Calculated properties

Formula, Symmetry, experiment, Functional, Formation energy from the elements [eV/atom]
Na2AlGaS4, "I-4, No. 82", -, PET-OMat-S (machine-learned potential), -1.1
LaNbSe4, C2/c, -, MACE-MPA-0 (machine-learned potential), -1.1
MoPd3, "P63/mmc, No. 194", -, HSE06, 0.0
ScZn2Ga, P4/mmm, -, TPSS, -0.4
CsInS2, "R-3m, No. 166", -, r2SCAN, -1.1
Na2YAsO4, "P2/m, No. 10", -, WC, -2.2
PtIrGe2, "Pmc21, No. 26", -, HSE06, -0.6
Ga4AlP4As, "I-4m2, No. 119", -, MACE-MPA-0 (machine-learned potential), -0.5
beta-cristobalite silicon(IV) oxide, "I-42d, No. 122", "SiO2 (alpha, P3121): formation enthalpy -910.94 kJ/mol, or -3.1471 eV/atom (298 K)", r2SCAN, -3.1
SiGe7, "P-4m2, No. 115", -, HSE06, 0.0
Ga3AlN2Sb2, "Cmm2, No. 35", -, r2SCAN, -0.1
Zr3Cu4Ge2, "P-62m, No. 189", -, PBEsol, -0.5